DFT results

| Formula | Method | Remark | Jump rate per path in the next-easiest direction after the easiest at 25 °C [s⁻¹] | Jump rate per path in the next-easiest direction after the easiest at 100 °C [s⁻¹] | Jump rate per path in the next-easiest direction after the easiest at 250 °C [s⁻¹] | Jump rate per path in the next-easiest direction after the easiest at 400 °C [s⁻¹] |
|---|---|---|---|---|---|---|
| Mo/Cu(110) (single adatom) | transition-state theory on RPBE with r2SCAN+rVV10's prefactor | the same calculation in r2SCAN+rVV10 missed its lab check on barriers; the adatom is metastable, as it's lower once it enters or rearranges the surface; functionals disagree on its spin | 6.4e-09 | 9.4e-05 | 5.3 | 2300 |
| single Ir adatom on Ir(110)-(1×2), with missing rows | transition-state theory on PBEsol with r2SCAN+rVV10's prefactor | the same calculation in r2SCAN+rVV10 missed its lab check on barriers | 1e-15 | 2.9e-10 | 0.00049 | 1.4 |
| a single Si adatom on bare NiSi(010), in the setting Pnma, whose b is the shortest axis | transition-state theory on rev-vdW-DF2 with r2SCAN+rVV10's prefactor | the same calculation in r2SCAN+rVV10 missed its lab check on barriers; the thin slab distorts; the surface is metastable, as it has a lower form | 2.4e-06 | 0.013 | 220 | 50000 |